orthorhombic Ba2YGaTe5 [No. 36] | DFT-r2SCAN | r2SCAN phonon thermal conductivity κph in the direction of best heat conduction at room temperature 2.24 W/mK